First-principles data

Bi on Al's site in InAl3P4 (space group P-43m) (an ordered alloy) was studied in HSE06, where its nearest-neighbour distance dNN of Bi (neighbour: P), charge +2 equals 2.57 Å, its bismuth displacement from the lattice site in the +2 charge state equals 0.00 Å, its nearest-neighbour distance dNN of Bi (neighbour: P), charge +1 equals 2.65 Å, its bismuth displacement from the lattice site in the +1 charge state equals 0.00 Å, its nearest-neighbour distance dNN of Bi (neighbour: P), charge 0 equals 2.70 Å and its bismuth displacement from the lattice site in the 0 charge state equals 0.01 Å.
Within PBEsol, the band of the Si-N stretch of NH2 bonded to Si (mixed with the motion of the slab's own bonds; the higher in wavenumber of 2 such; 2 modes per cell) at the reacting site after the step N-HfCl(NH2)2* + NH3 → N-Hf(NH2)3* + HCl (earlier: HfCl4 binds at N-H and loses Cl as HCl, then NH3 replaces the grafted group's Cl with NH2, releasing HCl (twice)) on (0001) face of beta-Si3N4 carrying 6.0 NH2 sites and 6.0 NH sites per nm² (cell covering 1.5 square nanometres) (remark: not checked against measurements; the product may have lower forms; less sure, as it couples to atoms that were held; rough, from few k-points) is found to have an in-plane infrared intensity Ix + Iy per cell of 180 km/mol.
a free-standing (100) film of 2 cation layers cut from α-PbO2-type (Pbcn) GeO2 (indexed on a 4.3 × 5.3 × 4.8 Å cell, bare) was studied in HSE06 on r²SCAN+rVV10 geometries (remark: not checked against measurements), where its E_rel of the parent bulk (ref. bulk rutile, P42/mnm) equals 114.9 meV per cation.
Within DD-PBE0 on HSE06 geometries, antisite Si on the C sublattice neighboring a vanadium atom occupying a Si lattice site in 4H-SiC (4H polytype, charge 0, spin 1/2, on the quasi-cubic site of C and the quasi-cubic site of Si, about C1 symmetry, nucleus: Si with 3 Si at 2.18 to 2.19 Å and 1 V at 2.28 Å, part of the defect, 2.28 Å from the atom with the most spin) is found to have a spin density integrated over the atom's Voronoi cell of -0.007 electrons.
Within LAK on r²SCAN geometries, an O atom (bonded to 1 In, 2 Ga and 1 Zn; 3.51 Å from the defect) at an O vacancy (charge 0; the missing O was bonded to 1 In and 2 Zn; nearest metals Zn at 1.6 Å, In at 1.6 Å, Zn at 1.9 Å, Ga at 3.4 Å and Ga at 3.6 Å) in amorphous In-Ga-Zn-O (In:Ga:Zn = 1:2:1) (remark: such values missed their lab check; a learned potential made the glass) is found to have a ¹⁷O quadrupolar coupling constant C_Q of -2.86 MHz.
Within r2SCAN, an O atom (bonded to 2 In and 1 Ga; 3.75 Å from the defect) at interstitial H (charge +1; as a hydroxyl; nearest metals Ga at 2.2 Å, Ga at 2.5 Å, In at 2.7 Å, In at 2.8 Å and Ga at 2.8 Å) in amorphous In-Ga oxide (In:Ga = 2:1) (remark: not checked against measurements; a learned potential made the glass; without the cell's charged background, about 0.2 eV higher per unit of positive charge; with the core hole its sign may differ) is found to have an initial-state O 1s binding energy relative to the average for oxygen in the defect-free film of 0.30 eV and an initial-state O 1s core-level binding energy shift relative to the same atom in the defect-free structure of 0.16 eV.
Within TASK on r²SCAN geometries, heavily doped GaSb (F-43m) with 3.12% substitution of Sb by Sn ([Sn] = 5.5×10²⁰ cm⁻³) (periodic dopant array, charge state q = 0, cell fixed to the undoped r2SCAN+rVV10 lattice, no SOC) (remark: the same calculation in HSE06 missed its lab check) is found to have a shift of the absorption edge to higher energy of 0.469 eV, a hole conductivity effective mass of 0.305 m₀ and a bare plasma frequency ωp of 1.58 eV.
Within PBEsol, wurtzite Zn0.67Mg0.33O:Sc with 12.5% cation-site substitution and 6.25% of cation sites vacant for charge compensation (no applied stress, one SQS realization with cell contents Zn23Mg16Sc6O48, uniformly poled (one domain)) (remark: the same calculation in r2SCAN+rVV10 missed its lab check; uncertain, as one strain is very soft; functionals disagree widely) is found to have a piezoelectric tensor component d33 of 69.0 pm/V.
A C atom (in C9H23HfN2O; bonded to 3 H and N; 3.0 Å above the adsorbate-free surface's top heavy atom) of the adsorbed product of the step O-Hf(NEtMe)3* + iPrOH → O-Hf(NEtMe)2(OiPr)* + HNEtMe (earlier: Hf(NEtMe)4 binds at O-H and loses NEtMe as HNEtMe) on α-cristobalite SiO2(101) with 4.9 single silanols per nm² (coverage 0.61 per nm²) was studied in PBEsol ΔSCF on r²SCAN+rVV10 geometries (remark: not checked against measurements; the product may have lower forms), where its core-level C 1s binding-energy shift relative to C bonded to 3 H and N in gaseous Hf(NEtMe)4, a mean over 4 such atoms equals 0.21 eV.
Within TASK on r²SCAN geometries, Te-doped GaAlAs2 (P-4m2, 3.12% of As sites substituted, 6.8×10²⁰ cm⁻³) (long-range-ordered alloy, regularly spaced neutral dopants, constrained to the pristine r2SCAN cell, no SO coupling) (remark: not checked against measurements; the sampled k-points may miss some valleys) is found to have a penetration of the Fermi level into the conduction band of the impurity-free host with as many electrons in a uniform positive background of 0.459 eV.
An ordered monolayer of the amine C8H19N (R-NH2 → RNH2*, R = octyl) on pristine (100) face of TiC (areal density 3.57 nm⁻², 1-molecule supercell) was studied in r²SCAN+rVV10 on rev-vdW-DF2 geometries (remark: this kind of calculation missed its lab check; such changes were mostly too negative), where its overlayer-induced change in work function ΔW equals -2.03 eV.
Within r2SCAN, an added chlorine atom in amorphous Mo2C (one amorphous cell, energetically most favourable site, Mo 2.34 Å, Mo 2.38 Å, Mo 2.38 Å, Mo 2.45 Å, Mo 2.95 Å nearby) (remark: a most stable site has a host atom moved to another place, and a lower one may have been missed; a learned potential made the glass) is found to have a wavenumber of the lowest of three localised chlorine modes in a rigid host of 252 cm-1, a rigid-host ν_vib(Cl) for the middle of the three modes of 281 cm-1 and a highest of the three local vibrational mode (LVM) frequencies of Cl in the frozen host of 420 cm-1.